DFT results

1. HI on clean α-Al<sub>2</sub>O<sub>3</sub>(0001), undissociated, 0.73 molecules/nm²: r2SCAN+rVV10 (remark: at best metastable, as a reacted form is lower in r2SCAN+rVV10) shortest I_ads–Al_surf bond distance 2.81 Å, largest change in I-H bond length on adsorption 0.006 Å